{"compound": "hydrogenated amorphous silicon carbide (SiC:H) with 42% H (modelled as Si40C44H60)", "system": "reaction Si-CH3 + H2S → Si-SH + CH4 of one molecule with one Si-CH3 bond, at one 1.87 Å bond picked for a low transition state, with the attacked Si bonded to 1 H and 3 C, and the leaving C to 3 H and 1 Si at angles of 107°, 112° and 114° to the bond, at the transition state", "method": "r2SCAN+rVV10", "remark": "the glass is a bond-switching model", "imaginary frequency (rest of the glass fixed) [cm-1]": 200, "d(Si–C) between the attacked and leaving atoms [Å]": 2.48, "distance between the attacked Si and the S of the molecule [Å]": 3.14, "interatomic distance between the reacting molecule's S and the migrating H [Å]": 2.31, "distance d(C–H) between the leaving and transferred atoms [Å]": 1.14}
{"compound": "hydrogenated amorphous silicon (a-Si:H) containing 10% hydrogen (H12Si108 supercell)", "system": "reaction Si-Si + CH3OH → Si-OCH3 + H-Si of one molecule with one Si-Si bond, at one 2.47 Å bond picked for a low transition state, with the attacked Si bonded to 4 Si, and the leaving Si to 4 Si at angles of 102°, 104° and 135° to the bond, at the transition state", "method": "r2SCAN+rVV10", "remark": "a learned potential made the glass; other bonds change too; the highest of 3 saddles", "imaginary frequency (rest of the glass fixed) [cm-1]": 1197, "d(Si_attacked–Si_leaving) [Å]": 2.49, "distance between the attacked Si and the O of the molecule [Å]": 3.04, "interatomic distance between the reacting molecule's O and the migrating H [Å]": 1.45, "distance d(Si–H) between the leaving and transferred atoms [Å]": 2.90}